At the r²SCAN+rVV10 level, a regular Si-Si bond site near the interface in model 3 of the SiO2/Si(001) stack (1.6 Å into the Si from interface 1, total charge 0, reaction: Si-Si + HCl → Si-Cl + H-Si) (remark: one path at one site in one model; not checked against measurements) shows an energy change from the isolated neutral site and gaseous HCl to the initial state of 0.22 eV and a relative energy of the final state (zero: separated neutral site and HCl gas molecule) of 0.70 eV.